Computed values

| compound | symmetry | functional | ratio of absorption cross-section to particle volume for a small sphere suspended in water at wavelengths of 400 to 700 nm [μm²/μm³] | ratio of absorption cross-section to particle volume for a small sphere suspended in water at wavelengths of 700 to 1350 nm [μm²/μm³] |
|---|---|---|---|---|
| AuZnIn2 | Amm2 | DFT (r2SCAN) | 7.2 | 2.0 |
| WPt intermetallic | Amm2 | DFT (r2SCAN) | 7.9 | 3.2 |
| radium lanthanum chloride RaLaCl4 | C2/c | r2SCAN+rVV10 | 12 | 6.9 |
| tin iridium selenide SnIrSe3 | P2_1/m | r2SCAN+rVV10 | 11 | 3.4 |
| strontium tin antimonide Sr2SnSb2 | P4/mbm | r2SCAN+rVV10 | 14 | 12 |
| MgBi2 | P4/nmm | r2SCAN+rVV10 | 12 | 2.0 |
| Ca5Pt2Sn intermetallic | I4/mcm | DFT (r2SCAN) | 24 | 8.2 |
| IrPt2Zn6 intermetallic | C2/m | DFT (r2SCAN) | 18 | 4.8 |
| Sr2Pt2ZnAl intermetallic | Ibam | DFT (r2SCAN) | 25 | 5.2 |
| VRh3 intermetallic | Pm-3m | DFT (r2SCAN) | 5.5 | 1.9 |
| Y2BiAs | R-3m | r2SCAN+rVV10 | 10 | 5.4 |
| calcium palladium platinum germanide Ca2PdPtGe4 | Amm2 | DFT (r2SCAN) | 16 | 8.5 |
| NiIr5 intermetallic | Cmmm | DFT (r2SCAN) | 7.4 | 1.8 |
| potassium tantalum telluride KTa2Te4 | C2/m | r2SCAN+rVV10 | 9.8 | 5.7 |
| V13Mo3 intermetallic | Amm2 | DFT (r2SCAN) | 11 | 4.7 |
| LaMoPO | P4/nmm | DFT (r2SCAN) | 12 | 3.3 |
| ordered Ba0.5Ca0.5Zn | Amm2 | DFT (r2SCAN) | 37 | 7.0 |
| Ti6C4As | Cmcm | DFT (r2SCAN) | 12 | 5.7 |
| Ba2Pt4CuSb3 | P-4m2 | DFT (r2SCAN) | 21 | 8.5 |
| V3Mo2Pd intermetallic | P4/mmm | DFT (r2SCAN) | 11 | 2.5 |
| ordered Ta2Ge0.5Si0.5 | P4/mcc | DFT (r2SCAN) | 11 | 5.3 |
| calcium nickel arsenide CaNiAs | I4_1md | DFT (r2SCAN) | 32 | 7.9 |
| CaScZn2 intermetallic | P4/mmm | DFT (r2SCAN) | 18 | 11 |
| titanium platinum silicide Ti2Pt8Si | Immm | DFT (r2SCAN) | 8.3 | 2.7 |